Simulation summary

crystal; symmetry; case; method; result
GaCdCuS3; No. 8; biaxial ε_∥ = +1.5%, (001) plane; PET-OMAD-S (machine-learned potential); "energy relative to the unstrained cell 2.491 meV/atom; mean in-plane stress, positive in tension 1.311 GPa"
PbCdCuAgSe4; No. 82; -; DFT (PBEsol); bulk modulus 55 GPa